Calculated properties

Q: What does LDA on rescaled PBEsol geometries give for the [010]-oriented step edge on the (100) face of nickel (Ni) in Fm$\bar{3}$m, #225 (obtained from the unreconstructed stepped (401) surface with single-layer steps and 6.9 Å terraces) (remark: the same calculation in r2SCAN+rVV10 missed its lab check)?
A: The step formation energy per period is 425 meV and the step formation energy per length is 124.2 meV/Å.

Task: estimate the r²SCAN result for the recoil ejection of H from the surface of HCl-modified Si(100) (5.1 HCl nm⁻² added to the bare p(2×2) buckled-dimer surface) (T = 0 K, cell area A = 1.18 nm², outward recoil ⊥ surface, H bound to 1 surface Si, height −0.81 Å relative to the topmost atom).
Answer: length of its H-Si bond to the surface (before the kick) 1.48 Å and Bader charge of the kicked H (before the kick) -0.59 e

Task: estimate the PBEsol on HSE06 geometries result for the C$_\text{O}$-Ge$_\text{Ga}$ complex in monoclinic gallium oxide (charge 0, spin 1/2, on the Ga site with 4 O at a mean 1.84 Å and the O site with 3 Ga at a mean 1.87 Å, about C1 symmetry, nucleus: Ga with 3 O at 1.85 to 1.90 Å and 1 C at 1.89 Å, 1.89 Å from the atom with the most spin).
Answer: quadrupole coupling eQVzz/h of ⁶⁹Ga -35.8 MHz and net spin on the atom (in its Voronoi cell) 0.011 electrons

Task: estimate the ωB97M-V/SMD//B3LYP-D4 result for the second transition state in the aqueous oxidation of the Si-Si bond of SiH2(SiH3)-SiH3 (a cluster model of silicon) by H2O2 (6 further explicit waters, etchant at 1 mol/L, multistep oxidation; at this point: Si-O forms, Si-Si breaks, O-O breaks and H transfer).
Answer: Si-Si Wiberg bond order (bond to the leaving group) 0.71, intrinsic atomic orbital charge on the central Si 0.15 e, intrinsic atomic orbital charge on the leaving Si 0.65 e and Si-O Wiberg bond order (forming bond) 0.17